Crystal	Case	Functional	Shortest adsorbate-to-substrate Al–Ru bond distance [Å]	Shortest adsorbate-surface Al-Al bond length [Å]	Shortest adsorbate-to-substrate N–Ru bond distance [Å]	max. Al-N bond length (adsorbate) [Å]	max. C-N bond length (adsorbate) [Å]	Intra-adsorbate Al–C bond length [Å]
Al(N(CH3)2)(Me-amd) adsorbed on Al/Ru-terminated RuAl(110)	Me-amd: N,N'-dimethylacetamidinate	rev-vdW-DF2	2.50	2.89	2.23	1.95	1.47	2.35